First-principles data

| Formula | Case | Theory | Remark | Result |
|---|---|---|---|---|
| Mo(110), with half a layer of O in threefold hollows (2×1) | C atom (bonded to 2 C and O) of intact adsorbed hexafluoroacetylacetone (enol), coverage 0.89 per nm² | PBEsol ΔSCF on r2SCAN+rVV10 geometries | its lab check passed, but had no case like this; at best metastable, as a reacted form is lower | core-level C 1s binding energy (from the Fermi level, calibrated to one measured line) 285.95 eV |
| bare monoclinic HfO2(-111) | C atom (bonded to 3 H and C) of intact adsorbed acetic acid, coverage 0.76 per nm² | HSE06 ΔSCF on r2SCAN+rVV10 geometries | its lab check passed, but had no case like this; at best metastable, as a reacted form is lower | core-level C 1s binding energy (from the vacuum level of the adsorbate-free surface, calibrated to one measured line) 290.11 eV |
| α-cristobalite SiO2(101) with 4.9 single silanols per nm² | C atom (in a molecule with no bond to the surface; bonded to H, C and N; one of 2 alike) of intact adsorbed imidazole, coverage 0.61 per nm² | PBEsol ΔSCF on r2SCAN+rVV10 geometries | its lab check passed, but had no case like this | core-level C 1s binding energy (from the vacuum level of the adsorbate-free surface, calibrated to one measured line) 290.83 eV |
| hydroxylated (0001) surface of α-Al$_2$O$_3$ with a bridging OH density of 15.3 nm⁻² | C atom (in C6H16HfN2; bonded to 2 H, N and C; C-N 1.45 Å, C-C 1.53 Å) of the adsorbed product of the step O-H* + O-Hf(NEtMe)3* → (O)2Hf(NEtMe)2* + HNEtMe (earlier: Hf(NEtMe)4 binds at O-H and loses NEtMe as HNEtMe), coverage 0.73 per nm² | r2SCAN ΔSCF on r2SCAN+rVV10 geometries | its lab check passed, but had no case like this; the product may have lower forms | core-level C 1s binding energy (from the vacuum level of the adsorbate-free surface, calibrated to one measured line) 289.99 eV |
| adsorbate-free Ru(0001) | C atom (bonded to 2 H, C and Al, and to Ru of the surface; one of 2 alike) of intact adsorbed AlEt3, coverage 0.99 per nm² | PBEsol ΔSCF on r2SCAN+rVV10 geometries | its lab check passed, but had no case like this; partly dissociated, with a bond stretched by over 18% | core-level C 1s binding energy (from the Fermi level, calibrated to one measured line) 284.09 eV |
| p(2×2)-O/Ir(111) (0.25 ML, fcc hollow) | C atom (bonded to 3 H and N; C-N 1.46 Å; one of 8 alike) of intact adsorbed Ta(NMe2)5, coverage 0.98 per nm² | PBEsol ΔSCF on r2SCAN+rVV10 geometries | its lab check passed, but had no case like this; at best metastable, as a reacted form is lower | core-level C 1s binding energy (from the Fermi level, calibrated to one measured line) 285.35 eV |
| H/Si(100)-(2×1) (1 ML, one H per dimer atom) | C atom (in C9H17HfN2; bonded to 3 H and N; one of 4 alike) of the adsorbed product of the step Si-H* + HfCp(NMe2)3 → Si-Hf(C5H5)(NMe2)2* + HNMe2, coverage 0.85 per nm² | HSE06 ΔSCF on r2SCAN+rVV10 geometries | its lab check passed, but had no case like this; the product may have lower forms | core-level C 1s binding energy (from the vacuum level of the adsorbate-free surface, calibrated to one measured line) 290.72 eV |
| adsorbate-free Al(111) | C atom (bonded to 2 H, C and Zn; one of 2 alike) of intact adsorbed ZnEt2, coverage 0.91 per nm² | r2SCAN ΔSCF on r2SCAN+rVV10 geometries | its lab check passed, but had no case like this; at best metastable, as a reacted form is lower | core-level C 1s binding energy (from the Fermi level, calibrated to one measured line) 283.16 eV |